Computed values

Calculations on tetragonal Cr₂NiPt₅ (I4/mmm) with r²SCAN+rVV10 yield an atomic volume of 14.1 A^3/atom.

With optPBE-vdW, we obtain for W3Mo3Pt2 (P-4m2) an atomic volume of 15.9 A^3/atom.